First-principles data

1. LuCu2 (Imma, No. 74), no grain boundaries, completely diffuse surface scattering, orientation average: PBEsol + a Boltzmann size-effect model (remark: not checked against measurements; its bulk resistivity comes from a calculation that missed its lab check) electrical resistivity as a 5 nm thin film at 295 K 32.8 uOhm cm, electrical resistivity as a 10 nm thin film at 295 K 25.7 uOhm cm, electrical resistivity as a 20 nm thin film at 295 K 22.0 uOhm cm, electrical resistivity as a 50 nm thin film at 295 K 19.8 uOhm cm